First-principles data

Formula, System, Theory, Remark, Result
saddle point for O migration into the Ru(0001) surface, "1.7 O atoms/nm², between its most stable site up to 2.15 Å deep and that 2.15 to 4.3 Å deep", rev-vdW-DF2, -, "O vibrational frequency (lower of two transverse modes, frozen lattice) 695 1/cm; frequency ν of the stiffer of the two O vibrations perpendicular to the diffusion path, host held fixed 758 1/cm"
an extra O atom in amorphous Ti37Al27C36, "in one cell, at the most stable site, with nearby atoms Al 1.75, Al 1.77, Al 1.83 Å away", r2SCAN, a learned potential made the glass, ω_min of the three O vibrational modes in the frozen-host approximation 223 1/cm; middle of the three O normal-mode frequencies in a rigid host 545 1/cm; highest of the three O vibrational frequencies with host atoms fixed 735 1/cm